## surface reaction HCOOH_ads → CHOH_ads + O_ads on Ru(0001) with 2.9 × 10¹⁴ cm⁻² of preadsorbed PF<sub>3</sub>, 1.02 nm² surface supercell
r2SCAN+rVV10//rev-vdW-DF2 results
remark: the same calculation in rev-vdW-DF2 missed its lab check on clean surfaces' barriers; any barrier to entering the layer is left out
energy of the transition state relative to the gas-phase reactant: -0.36 eV

## surface reaction MoCl<sub>5</sub>_ads → MoCl<sub>4</sub>_ads + Cl_ads on Mo(321) with 7.2 × 10¹⁴ cm⁻² of preadsorbed CO, 1.11 nm² surface supercell
optB88-vdW//rev-vdW-DF2 results
remark: the same calculation in rev-vdW-DF2 missed its lab check on clean surfaces' barriers; the layer rearranges into a higher form than its reference, and a lower one may exist; any barrier to entering the layer is left out
energy of the transition state relative to the gas-phase reactant: -4.27 eV